{"compound": "Lu3As5O12", "space_group": "R3, #146", "method": "r²SCAN", "total magnetic moment per atom [μB/atom]": 0.00}
{"compound": "CsNaLiGaAs2", "space_group": "Pbcm, #57", "method": "r²SCAN", "shear elastic modulus [GPa]": 15, "Young's modulus [GPa]": 37}
{"compound": "wurtzite GaAs", "method": "r²SCAN", "shear elastic modulus [GPa]": 47, "Young's modulus [GPa]": 116, "measured": "GaAs (phase not stated): shear modulus 46.6 GPa (isotropic average); GaAs (zincblende, F-43m): Young's modulus 120.4 GPa (isotropic polycrystal average)"}
{"compound": "ordered Cu2Se0.375S0.625", "space_group": "P1, #1", "method": "HSE", "computed direct band gap [eV]": 1.08}